At the HSE06 hybrid DFT level, the (100) surface of Hf2Zn [I4/mmm] (6.4 Å film) shows a calculated band gap of 0.0 eV.

According to r2SCAN meta-GGA, Nb₆Mo₅Ti [Immm] has a formation energy of -0.1 eV/atom.

At the r²SCAN+rVV10 level, Mn substituting for Hf in 1T-HfS2 [P-3m1] (1 in 9) shows a net spin moment of the cell of 3 μB and a largest spin moment on one atom of 3.168 μB.

At the vdW-DF level, LaBiPbSnO6 [R3] shows a formation energy of -1.9 eV/atom.

At the HSE06 hybrid DFT level, Hf substituting for Zn in chalcopyrite ZnSnAs2 [I-42d] (1 in 8) shows a calculated widest gap near the Fermi level of 0.741 eV and a calculated gap between filled and empty levels of 0.000 eV. Experiment gives undoped ZnSnAs2 (I-42d) a band gap of 0.73 eV.

According to GAM, Ca incorporated on the Mg sublattice (Ca_{Mg}) in MgMnSn [P4/nmm] (1 out of 8) has a density of states within about 0.4 eV of the Fermi level of 0.586 states/eV per atom, a spin polarisation near the Fermi level of -37.07 %, a net spin moment of the cell of 30.34 μB and a largest spin moment on one atom of 3.840 μB.

According to DFT (PBEsol), a (010)-oriented Pb₆S₂SeTe₃ surface [C2/m] (d_slab = 19.7 Å) has an electron affinity of 4.2 eV.

At the r2SCAN meta-GGA level, Mn₂Fe₄Ni [R-3m] shows an elastic constant C33 of 611.6 GPa, an elastic constant C44 of 129.7 GPa, a Poisson's ratio (Hill average) of 0.280, a longitudinal speed of sound in a polycrystal of 7.421 km/s, a transverse speed of sound in a polycrystal of 4.100 km/s and an elastic Debye temperature of 628.6 K.